DFT results

[PBEsol] α-cristobalite SiO2(101) surface with 4.9 single silanol groups per nm², band of the antisymmetric deformation of CH3 bonded to O (4 modes per cell) at the reacting site after the step O-Hf(OMe)3* + H2S → O-Hf(OMe)2(SH)* + MeOH (earlier: Hf(OMe)4 monomer binds at O-H and loses OMe as MeOH), 1.6 nm² cell (remark: such values missed their lab check in r2SCAN+rVV10; the product may have lower forms): intensity-weighted band centre (harmonic) = 1421 cm^-1